Crystal	System	Method	Remark	E_seg relative to a bulk MoSi2 interstitial site (negative = bound) [eV]
interstitial O at the coincidence interface of tetragonal MoSi2(110) with O-terminated α-quartz SiO2(0001)	most stable interstitial site, one solute atom per 1.59 nm², matched at 9:7 surface cells, rotated by 19°, SiO2 strained by 4.4% and 4%	r2SCAN	not checked against measurements; an idealized interface, with no sites tried inside the SiO2; the partner has distorted	-4.90